Cu2SiTe3 (space group Cc) by r2SCAN+rVV10 → largest squared coupling factor of the longitudinal thickness mode 0.3 %, largest d33 over all crystal orientations 2.92 pC/N, maximum longitudinal piezoelectric constant e33 0.24 C m⁻², maximum effective transverse piezoelectric coefficient e31,f 0.14 C m⁻², highest longitudinal piezoelectric g constant 18.3 mV m/N, largest ratio of the squared effective piezoelectric coefficient e31,f to the absolute permittivity 0.1 GPa
Al2SeS2 (space group I4_1md) by r2SCAN+rVV10 → largest squared coupling factor of the longitudinal thickness mode 0.6 %, largest d33 over all crystal orientations 2.68 pC/N, maximum longitudinal piezoelectric constant e33 0.15 C m⁻², maximum effective transverse piezoelectric coefficient e31,f 0.19 C m⁻², highest longitudinal piezoelectric g constant 49.5 mV m/N, largest ratio of the squared effective piezoelectric coefficient e31,f to the absolute permittivity 0.7 GPa
low-temperature germanium disulfide (space group Fdd2) by r2SCAN+rVV10 → largest squared coupling factor of the longitudinal thickness mode 0.4 %, largest d33 over all crystal orientations 3.3 pC/N, maximum longitudinal piezoelectric constant e33 0.09 C m⁻², maximum effective transverse piezoelectric coefficient e31,f 0.08 C m⁻², highest longitudinal piezoelectric g constant 51.9 mV m/N, largest ratio of the squared effective piezoelectric coefficient e31,f to the absolute permittivity 0.1 GPa
LaYO2(O2) (space group Cm) by r2SCAN → largest squared coupling factor of the longitudinal thickness mode 0.5 %, largest d33 over all crystal orientations 4.2 pC/N, maximum longitudinal piezoelectric constant e33 0.37 C m⁻², maximum effective transverse piezoelectric coefficient e31,f 0.42 C m⁻², highest longitudinal piezoelectric g constant 30.4 mV m/N, largest ratio of the squared effective piezoelectric coefficient e31,f to the absolute permittivity 1.3 GPa
zinc-blende beryllium polonide by r2SCAN → largest squared coupling factor of the longitudinal thickness mode 1.4 %, largest d33 over all crystal orientations 4.2 pC/N, maximum longitudinal piezoelectric constant e33 0.36 C m⁻², maximum effective transverse piezoelectric coefficient e31,f 0.31 C m⁻², highest longitudinal piezoelectric g constant 47.7 mV m/N, largest ratio of the squared effective piezoelectric coefficient e31,f to the absolute permittivity 1.1 GPa
Mg2GaSbN4 (space group Pmn2_1) by r2SCAN → largest squared coupling factor of the longitudinal thickness mode 6.4 %, largest d33 over all crystal orientations 7.0 pC/N, maximum longitudinal piezoelectric constant e33 1.22 C m⁻², maximum effective transverse piezoelectric coefficient e31,f 1.05 C m⁻², highest longitudinal piezoelectric g constant 70.4 mV m/N, largest ratio of the squared effective piezoelectric coefficient e31,f to the absolute permittivity 11.9 GPa
K2ZnSi2O6 (space group C222_1) by r2SCAN → largest squared coupling factor of the longitudinal thickness mode 0.7 %, largest d33 over all crystal orientations 3.3 pC/N, maximum longitudinal piezoelectric constant e33 0.22 C m⁻², maximum effective transverse piezoelectric coefficient e31,f 0.24 C m⁻², highest longitudinal piezoelectric g constant 49.7 mV m/N, largest ratio of the squared effective piezoelectric coefficient e31,f to the absolute permittivity 0.9 GPa
MgMo2O4 (space group Fd-3m) by a symmetry test for piezoelectricity → largest squared coupling factor of the longitudinal thickness mode 0.0 %, largest d33 over all crystal orientations 0.0 pC/N, magnitude of the longitudinal piezoelectric coefficient d33 along c 0.0 pC/N, maximum longitudinal piezoelectric constant e33 0.00 C m⁻², maximum effective transverse piezoelectric coefficient e31,f 0.00 C m⁻², highest longitudinal piezoelectric g constant 0.0 mV m/N
Mg2InPN4 (space group Pmn2_1) by r2SCAN → largest squared coupling factor of the longitudinal thickness mode 5.6 %, largest d33 over all crystal orientations 6.1 pC/N, maximum longitudinal piezoelectric constant e33 1.23 C m⁻², maximum effective transverse piezoelectric coefficient e31,f 1.02 C m⁻², highest longitudinal piezoelectric g constant 61.5 mV m/N, largest ratio of the squared effective piezoelectric coefficient e31,f to the absolute permittivity 11.1 GPa
ordered Mg0.25Cd0.75S (space group P-43m) by r2SCAN+rVV10 → largest squared coupling factor of the longitudinal thickness mode 2.2 %, largest d33 over all crystal orientations 7.6 pC/N, maximum longitudinal piezoelectric constant e33 0.39 C m⁻², maximum effective transverse piezoelectric coefficient e31,f 0.38 C m⁻², highest longitudinal piezoelectric g constant 99.3 mV m/N, largest ratio of the squared effective piezoelectric coefficient e31,f to the absolute permittivity 2.0 GPa
Mg3ZnO4 (space group Cm) by r2SCAN → largest squared coupling factor of the longitudinal thickness mode 22.6 %, largest d33 over all crystal orientations 23.3 pC/N, maximum longitudinal piezoelectric constant e33 1.70 C m⁻², maximum effective transverse piezoelectric coefficient e31,f 1.78 C m⁻², highest longitudinal piezoelectric g constant 200.7 mV m/N, largest ratio of the squared effective piezoelectric coefficient e31,f to the absolute permittivity 38.3 GPa
CrTiO3(OH) (space group Pmc2_1) by r2SCAN+U, with HSE06's ε∞ → largest squared coupling factor of the longitudinal thickness mode 0.4 %, highest longitudinal piezoelectric g constant 26.2 mV m/N, largest ratio of the squared effective piezoelectric coefficient e31,f to the absolute permittivity 1.7 GPa, max. thickness-shear k² 0.9 %